Calculated properties

Co2Pt5Ni3 intermetallic [C2/m, #12], +1.6% biaxial strain in (001), no Poisson relaxation by DFT (r2SCAN) -> net magnetization 0.9 μB per atom
scandium iron nitride Sc3FeN [Pm-3m, #221] by PET-OMat-S (machine-learned potential) -> ΔH_f -0.7 eV atom⁻¹
Ir3CuAl6 intermetallic [P3m1, #156], under biaxial strain of -1% in the (0001) plane by MACE-MPA-0 (machine-learned potential) -> energy relative to the unstrained structure 3.070 meV/atom, average in-plane stress (tensile positive) -3.164 GPa
Pb2Sn2SeS3 [Cmmm] by r2SCAN+rVV10+SOC -> ΔH_f -0.5 eV atom⁻¹
molybdenum cobalt boride Mo2CoB2 [Immm, #71] by DFT-PBEsol -> cell volume per atom 10 Å^3/atom
WTaCo8Al2 intermetallic [P3m1, #156] by WC -> net magnetization 0.2 μB per atom
BaZnSn3 intermetallic [I4mm, #107] by DFT (r2SCAN) -> cell volume per atom 29 Å^3/atom
sodium aluminum telluride NaAlTe2 [I-42d, #122] by DFT-PBEsol (remark: without LO-TO splitting) -> highest phonon wavenumber at q = 0 (without LO–TO splitting) 331 cm-1
C6Cl4Te6Ru2 [C2/m, #12], P = 2 GPa by TASK -> calculated VBM–CBM gap 1.5 eV
Nb2As2P [Cm, #8] by PET-OMat-S (machine-learned potential) -> cell volume per atom 18 Å^3/atom
ruthenium gallium boride Ru3Ga2B2 [Cmmm, #65] by hybrid DFT (HSE06) -> cell volume per atom 11 Å^3/atom
Hf2FeCu intermetallic [P4/mmm, #123] by HISS -> elastic Debye temperature θ_D 363.5 K